Calculated properties

DD-r²SCANH with spin-orbit coupling gives La1 O1 Se1 in Cmce an Eg^dir − Eg (DD-r2SCANH) of 0.87 eV. r²SCAN predicts that Al2AsP in P-4m2 has a bulk modulus B of 83 GPa. Boltzmann equation in r²SCAN+U, with O's mass set to 4.9 predicts that Fe1 O5 Ti2 in Cmcm (temperature: 300, mass of: O, mass: 4.9) (remark: without scattering by spins) has a lattice thermal conductivity along the b axis at 300 K (BTE, r2SCAN+U) with the atomic mass of one element modified of 11.24 W/(m·K) and a κph ∥ c (300 K, phonon BTE, r2SCAN+U, mass of one atomic species changed) of 12.29 W/(m·K). r²SCAN predicts that B1 Ba1 F5 in Pmn2₁ has a crystal density of 4.25 g cm⁻³, an E_compound − E_competing phases of -5 meV atom⁻¹ and a cohesive energy (E_coh) of 5.42 eV/atom. r²SCAN gives WGeAs in C2/m a lowest Grüneisen coefficient of Brillouin-zone-centre vibrations with frequencies exceeding 50 cm⁻¹ of 0.70, a mode Grüneisen parameter of the highest-frequency zone-center phonon of 1.89, a dω/dP of the highest-frequency Γ-point mode of 3.45 cm⁻¹ per GPa, a maximum zone-center phonon frequency without the nonanalytic correction of 296 cm-1, a pressure coefficient of the highest-frequency Raman mode of 3.45 cm⁻¹ per GPa and a bulk modulus K under hydrostatic loading of 162 GPa. Boltzmann equation in r²SCAN+rVV10, with S's mass set to 79.9 gives ordered BaSe₀.₇₅S₀.₂₅ in I4/mmm (temperature: 300, grain: 20, mass of: S, mass: 79.9) an average lattice thermal conductivity at 300 K (BTE, r2SCAN) with the atomic mass of one element changed of 6.57 W/(m·K), a phonon thermal conductivity κph in the highest-κ direction at 300 K, from the Boltzmann equation with r2SCAN and a modified mass for one element of 6.68 W/(m·K), a smallest principal component of the lattice thermal conductivity tensor at 300 K from the Boltzmann transport equation with r²SCAN and a modified mass for one element of 6.34 W/(m·K), a ratio of maximum to minimum directional lattice thermal conductivity at 300 K from the Boltzmann transport equation with r2SCAN and an altered atomic mass for one element of 1.05, a direction-averaged κL at 300 K without isotope scattering (r2SCAN phonon BTE, modified atomic mass for one element) of 6.67 W/(m·K) and a mean relative phonon linewidth at 300 K (BTE, r2SCAN, one element's mass changed) of 1.10 %. r²SCAN, with independent particles predicts that ScPtIn in P-62m has an extinction coefficient κ of the film at a wavelength of 193 nm of 2.03 and an optical constant n of the film at a wavelength of 193 nm of 1.30. r²SCANh gives Mo3 O10 Sr1 in P2₁/c (remark: without LO-TO splitting) a top zone-centre optical mode of 1022 cm-1.